Computed values

clean Si(111)-2×2 with adatoms, reaction SiH4(g) → SiH3* + H* (dissociative adsorption; SiH3 goes to the Si rest atom and H to the Si adatom) at an adatom and the nearest rest atom (bare Si and bare Si), 1.54 nm² cell by rev-vdW-DF2//r2SCAN+rVV10 (remark: r2SCAN+rVV10 missed its lab check on barriers) → activation energy from the adsorbed state 0.76 eV, saddle-point energy relative to the separated reactants 0.49 eV, reverse activation energy 2.19 eV, overall energy barrier (largest rise from any state to a later one) 0.76 eV
hydroxylated (101) surface of α-cristobalite SiO2, 4.9 OH nm⁻², all single silanols, reaction O-SiH(NMe2)2* + O3 → O-Si(NMe2)2(OOOH)* (oxidant's insertion; following O-H* + SiH(NMe2)3 → O-SiH(NMe2)2* + HNMe2; the grafted Si is bonded to one O of the surface), 1.63 nm² cell by rev-vdW-DF2//r2SCAN+rVV10 (remark: not checked against measurements; one determinant describes ozone poorly) → activation energy from the adsorbed state 0.48 eV, saddle-point energy relative to the separated reactants -0.13 eV, reverse activation energy 3.26 eV